DFT results

Formula	Symmetry	Functional	Result	experimental value
Hf4O	Fdd2, no. 43	r2SCAN meta-GGA	elastic constant (C11) 280 GPa; elastic constant (C12) 93.8 GPa; elastic constant (C13) 72.9 GPa; elastic constant (C22) 233 GPa; elastic constant (C23) 126 GPa; elastic constant (C33) 216 GPa	-
ZrSrN2	P4/nmm, no. 129	r2SCAN meta-GGA	hole mass (in the ab plane) 0.48 m_e; hole mass (along c) 4.8 m_e	-
C11H17ClPd	P-1, no. 2	r²SCAN+rVV10	nearest neighbours (C–H) 1.09 Å; nearest neighbours (C–C) 1.39 Å; nearest neighbours (Pd–C) 2.04 Å; nearest neighbours (Pd–Cl) 2.39 Å	-
FrCoTaO2F4	C2	r²SCAN+U shifted to the HSE06 gap	refractive index at 589 nm (at 59° from a) 1.68; refractive index at 589 nm (along b) 1.70; refractive index at 589 nm (at 14° from c) 1.78	-
PtCuF6	P-1, no. 2	r²SCAN shifted to the HSE06 gap	refractive index at 589 nm (at 12° from b) 1.83; refractive index at 589 nm (at 34° from a) 1.85; refractive index at 589 nm (at 46° from c) 1.90	-
C9H4FeN2O4	P2_1/c, no. 14	r²SCAN+rVV10	electron mass (along b) 5.2 m_e; electron mass (at 15° from a) 46 m_e	-
LiYS2	R-3m	r²SCAN shifted to the HSE06 gap	refractive index at 589 nm (across c) 2.44; refractive index at 589 nm (along c) 2.34	-
KF·2H2O	Pmc2_1, no. 26	r²SCAN+rVV10 shifted to the HSE06 gap	refractive index at long wavelengths 1.38; electronic permittivity 1.90; refractive index at 589 nm 1.39; birefringence at long wavelengths 0.006; birefringence at 589 nm 0.006; Abbe number 94	refractive index = 1.352 (at 589 nm)
Pd5YAs	P4/mmm, no. 123	r2SCAN meta-GGA	mean Bader charge (Y) 1.75 e; mean Bader charge (Pd) -0.38 e; mean Bader charge (As) 0.12 e	-
Bi3Y8AsTe4	R-3m, no. 166	r²SCAN+rVV10	absorption of a small sphere in water (400 to 700 nm) 11 μm²/μm³; absorption of a small sphere in water (700 to 1350 nm) 15 μm²/μm³	-
PdCu2Zn2	Immm	r2SCAN meta-GGA	formation energy -0.2 eV/atom	-
PdCu2	C2/m	r2SCAN meta-GGA	mean Bader charge (Pd) -0.34 e; mean Bader charge (Cu) 0.17 e	-
CaRbP3O9	P-6c2, no. 188	r2SCAN meta-GGA	distance to the next valence band 0.06 eV	-
Ca5Ag4Sn	P4/mmm	r2SCAN meta-GGA	formation energy -0.4 eV/atom	-
triclinic thallium antimony sulfide	-	r²SCAN+rVV10	electrons per atom (filled shells, Tl 6s) 1.9; band centre from the valence band top (filled shells, Tl 6s) -4.06 eV; electrons per atom (filled shells, Tl 6p) 1.0; electrons per atom (filled shells, Sb 5s) 1.8; band centre from the valence band top (filled shells, Sb 5s) -8.37 eV; electrons per atom (filled shells, Sb 5p) 2.4	-
FeMnSe2	P-4m2, no. 115	r2SCAN meta-GGA	Curie Weiss temperature -1690 K	-